Q: What does HSE06 hybrid DFT give for GaRhS (space group Pmn2_1) (remark: without LO-TO splitting)?
A: The ω_max(Γ) is 422 1/cm.

Q: What does DFT (PBEsol) give for B3N2As (space group I-4m2) (+0.75% uniaxial strain along [110]) (remark: without LO-TO splitting)?
A: The ω_max(Γ) is 987 1/cm.

Task: estimate the DFT-LDA result for Sn2Pb2S3Se (space group R-3m) (remark: without LO-TO splitting).
Answer: ω_max(Γ) 233 1/cm

Q: What does PET-OMAD-S (machine-learned potential) give for ScAgTe2 (space group P-421m) (remark: without LO-TO splitting)?
A: The ω_max(Γ) is 205 1/cm.

Task: estimate the DFT (PBEsol) result for SrLiNaBr4 (space group Cm) (at 1 GPa) (remark: without LO-TO splitting).
Answer: ω_max(Γ) 269 1/cm

Task: estimate the r2SCAN meta-GGA result for B7NAs6 (space group R3) (remark: without LO-TO splitting).
Answer: ω_max(Γ) 799 1/cm

Q: What does PET-OMat-S (machine-learned potential) give for Ga2InP3 (space group I-4m2) (-2.4% biaxial strain in the (001) plane) (remark: without LO-TO splitting)?
A: The ω_max(Γ) is 360 1/cm.

Q: What does PET-OMAD-S (machine-learned potential) give for SnCu2BeTe4 (space group I-42m) (remark: without LO-TO splitting)?
A: The ω_max(Γ) is 471 1/cm.

Task: estimate the SevenNet-0 (machine-learned potential) result for CaScCu2Si2 (space group P-3m1) (remark: without LO-TO splitting).
Answer: ω_max(Γ) 302 1/cm

Q: What does r2SCAN meta-GGA give for Pb4Mg2Se5Te (space group P3m1) (remark: without LO-TO splitting)?
A: The ω_max(Γ) is 280 1/cm.

Task: estimate the r2SCAN meta-GGA result for indium bismuthide (InBi) (space group P4/nmm) (+2.4% biaxial strain in the (001) plane, other dimensions held) (remark: doubtful: it relaxed to a cell whose proportions differ from the given one's by over 8%; without LO-TO splitting).
Answer: ω_max(Γ) 128 1/cm

Task: estimate the MACE-MPA-0 (machine-learned potential) result for AlGa3N3As (space group P3m1) (remark: without LO-TO splitting).
Answer: ω_max(Γ) 640 1/cm